Calculated properties

Compound & Space group & Theory & Result \\
\hline
Na$_5$FeO$_4$ & No. 61 & r2SCAN+U & Fe 3d orbital occupancy per atom 5.8; occupied Fe 3d band center relative to the valence band maximum -4.65 eV; O 2p orbital occupancy per atom 5.3; occupied O 2p band center relative to the valence band maximum -1.68 eV \\
C12H14CdCl2N2 & P21/c & r2SCAN+rVV10 shifted to the HSE06 gap & zero-frequency electronic refractive index 1.76; high-frequency relative permittivity 3.10; real refractive index (589 nm) 1.80; Δn (long-wavelength limit) 0.257; optical birefringence at 589 nm 0.283; Abbe's number 30 \\
Na$_3$GaRh$_2$O$_6$ & No. 12 & HSE06 hybrid DFT & calculated lowest direct bandgap 3.81 eV; calculated band gap including spin-orbit coupling 3.76 eV \\
SrCa$_2$GeO & No. 123 & r2SCAN meta-GGA & mean atoms-in-molecules (AIM) basin volume for Sr 18.8 Å³; mean atoms-in-molecules (AIM) basin volume for Ca 14.8 Å³; mean atoms-in-molecules (AIM) basin volume for Ge 48.5 Å³; mean atoms-in-molecules (AIM) basin volume for O 15.5 Å³ \\
Ra$_3$CoN$_3$ & No. 176 & r2SCAN meta-GGA & number of electrons outside the atoms per formula unit 0.06 \\
FeNi$_3$Pt$_4$ & No. 139 & r2SCAN meta-GGA & average Bader charge of Fe 0.94 e; average Bader charge of Ni 0.38 e; average Bader charge of Pt -0.52 e \\
In$_6$Te$_7$ & No. 11 & r2SCAN+rVV10 & density of states at the Fermi level 0.039 per eV per atom \\
TlTaOCl$_4$ & No. 5 & r2SCAN+rVV10 shifted to the HSE06 gap & zero-frequency electronic refractive index 2.11; high-frequency relative permittivity 4.46; real refractive index (589 nm) 2.20; Δn (long-wavelength limit) 0.107; optical birefringence at 589 nm 0.143; Abbe's number 15 \\